DFT results

Compound & System & Theory & Remark & Result \\
\hline
amorphous oxide with a metal composition of In:Ga:Zn = 5:1:3 & Zn atom (bonded to 4 O; 3.25 Å from the defect) at an O vacancy holding two H (charge +2; as one H on metal and a hydroxyl; the missing O was bonded to 2 In and 1 Zn; nearest metals In at 2.0 Å, In at 2.1 Å, Zn at 2.3 Å, In at 3.2 Å and Zn at 3.3 Å) & DFT-r2SCAN & such values missed their lab check; a learned potential made the glass & ⁶⁷Zn quadrupole coupling C_Q (eQV_zz/h) -17.8 MHz; EFG tensor asymmetry 0.57 \\
gas-phase dissociation GeMe3(NCO)⁻ → GeMe2(NCO) + CH3⁻ & - & ωB97M-V//ωB97X-D3(BJ) & not checked against measurements; the ion is at best metastable; a dipole-bound anion wouldn't show in this basis & dissociation energy (T = 0 K) 2.63 eV \\
NH$_3$-assisted hydrolysis of the Si–C bond in SiF$_3$-CH$_3$ (a low-k organosilicate cluster model) in aqueous solution & explicit solvation by 3 further H2O, 1 mol dm⁻³ etchant, by an associative mechanism & ωB97M-V/SMD//B3LYP-D4 & this method missed its lab check & gas-phase electronic contribution to the activation free energy at 25 °C 194.7 kJ/mol; continuum solvation contribution to the Gibbs energy of activation at 25 °C -41.0 kJ/mol; contribution of the zero-point energy change to the free energy of activation at 25 °C -13.3 kJ/mol; thermal enthalpy part of the Gibbs energy barrier at 25 °C -2.2 kJ/mol; contribution of the entropy of activation to ΔG‡ at 25 °C (−TΔS‡) 5.9 kJ/mol \\
amorphous InZnO_x (In/Zn = 1/1) & O atom (neighbours Zn at 1.92 Å (which has 4 O), Zn at 1.96 Å (4 O), Zn at 2.04 Å (5 O), In at 2.21 Å (5 O)), melt-quench model no. 4, without defects, 1 eV smearing, energy calibration from the experimental ZnO peak position & r2SCAN with half a core hole & not checked against measurements; a learned potential made the glass & peak absorption cross section at the oxygen K edge (1st peak out of 3) 1.06 Mb; O K-edge XAS peak cross-section (peak 2 of 3) 1.06 Mb; O K-edge absorption cross section at the 3rd of 3 peaks 0.72 Mb \\
amorphous GaZnO_x (Ga/Zn = 5/1) & Ga atom (neighbours O at 1.86, 1.88, 1.96 and 2.00 Å; H at 1.78 Å; nearest metal Ga at 3.00 Å; 1.78 Å from the defect) at an O vacancy holding one H (charge 0; as H on metal; the missing O was bonded to 3 Ga; nearest metals Ga at 1.6 Å, Ga at 1.8 Å, Ga at 2.0 Å, Ga at 3.5 Å and Ga at 3.5 Å) & LAK on r2SCAN geometries & not checked against measurements; a learned potential made the glass; the structure isn't a minimum in HSE06; the isotropic part lacks core polarization; this form is never the stable one in HSE06 & ⁶⁹Ga isotropic HFC constant 301 MHz; ⁶⁹Ga principal HFCC (smallest in magnitude) 281 MHz; principal ⁶⁹Ga HFCC (middle in magnitude) 284 MHz; largest-magnitude principal component of the gallium-69 hyperfine interaction 338 MHz \\
SiO$_2$ film on the Si(001) substrate in model 3 & Si atom (bonded to 1 H at 1.45 Å, 2 O at 1.64 to 1.65 Å and 1 Si at 2.30 Å; bonded to the added H; 0.5 Å into the amorphous SiO2 from the interface) at a regular Si-Si bond with added 2 H (charge 0; 0.6 Å into the Si from the interface) in a stack & HSE06 ΔSCF & atoms' shifts narrowly missed their lab check; one small model of the interface; atoms move off their sites; a lower structure may be missing; the frozen core made Si's shifts 12% too large in test molecules & ΔBE (Si 2p, same atom, with defect minus without) 0.30 eV \\
fluorinated (-111) facet of m-HfO$_2$ carrying 18.3 F per square nanometre & ligand transfer F* + SiCl4 → Cl* + SiFCl3, which hands Cl to a top Hf atom (originally bonded to 5 F and 3 O), simulation cell with a 1.31 nm² cross-section parallel to the surface & r2SCAN+rVV10 & this method missed its lab check on barriers; the starting site has a lower form; the surface is metastable, as it has a lower form & activation energy E$_a$, referenced to the adsorbed state 1.12 eV; relative energy of the transition state, with the separated reactants as zero 0.66 eV; reverse activation energy from the adsorbed products 0.83 eV \\
reaction MoF6(g) + 7 SiH2I2(g) → MoSi2(s) + 3/2 SiF4(g) + 7/2 SiI4(g) + 7 H2(g) & - & optB88-vdW//rev-vdW-DF2 & this method missed its lab check, putting depositions too far uphill & electronic energy change of the reaction, ΔE -7.56 eV; reaction free energy at 200 °C with each gas at 1 bar -9.04 eV; reaction free energy at 300 °C with each gas at 1 bar -9.31 eV; reaction free energy at 400 °C with each gas at 1 bar -9.60 eV \\